Computed values

According to r2SCAN meta-GGA, In at the coincidence-site interface joining Cu(001) to TiN(001) (substituting for Cu 1.3 Å from the interface plane, one solute atom per 0.83 nm², matched at 13:9 surface cells, rotated by 33.7°, TiN strained by 1.5% and 1.5%) (remark: not checked against measurements; an idealized interface, with no sites tried inside the TiN) has a segregation energy ΔE_seg from a bulk Cu substitutional site (negative if bound) of -0.36 eV.
At the r2SCAN meta-GGA level, fcc Cu symmetric tilt Σ5 (310)/[001] GB with Re solute (substituting for Cu 2.1 Å from the boundary plane, one solute atom per 0.81 nm²) (remark: this method missed its lab check) shows a segregation energy ΔE_seg from a bulk Cu substitutional site (negative if bound) of -0.24 eV.